Simulation summary

We ran r2SCAN with semicore states on a Zn atom (bonded to 4 O at 1.89 to 2.06 Å) in low-density amorphous InGaZnO4 (5.53 g/cm³) (sample 4, generated by quenching, no defect introduced) (remark: such values missed their lab check; a learned potential made the glass) and found that its electric quadrupole interaction constant C_Q(⁶⁷Zn) is -21.5 MHz.